DFT (PBEsol) run on alpha-PbO2-type polymorph of TiO2 with 2 yttrium and 1 tungsten co-substituted for titanium in every 16 formula units, most stable arrangement identified, cell fully relaxed at 0 GPa (remark: the same calculation in r2SCAN+rVV10 missed its lab check; the rutile cell can't hold a distortion that may lower it; the α-PbO2-type cell is partly reconstructed; these methods wrongly put other TiO2 phases below rutile; the α-PbO2-type cell's phonons weren't tested) finished: energy with the rutile phase taken as zero = -67.4 meV per formula unit
DFT (PBEsol) run on Pb/Ta co-substituted anatase TiO2 with 1 Pb and 2 Ta on the Ti sublattice per 16 f.u., most stable arrangement identified, cell fully relaxed at 0 GPa (remark: the same calculation in r2SCAN+rVV10 missed its lab check; the rutile cell can't hold a distortion that may lower it; these methods wrongly put other TiO2 phases below rutile) finished: energy with the rutile phase taken as zero = -63.1 meV per formula unit
DFT-LDA run on anatase cell of 8 TiO2 units with indium replacing 2 of the titanium atoms and 2 H in the interstices, most stable arrangement identified, cell fully relaxed at 0 GPa (remark: the same calculation in r2SCAN+rVV10 missed its lab check; these methods wrongly put other TiO2 phases below rutile) finished: energy with the rutile phase taken as zero = 32.7 meV per formula unit
DFT-LDA run on anatase cell of 16 TiO2 units with neodymium replacing 1 of the titanium atoms and 1 H in the interstices, most stable arrangement identified, cell fully relaxed at 0 GPa (remark: the same calculation in r2SCAN+rVV10 missed its lab check; the rutile cell is partly reconstructed; the rutile cell can't hold a distortion that may lower it; these methods wrongly put other TiO2 phases below rutile) finished: energy with the rutile phase taken as zero = -19.9 meV per formula unit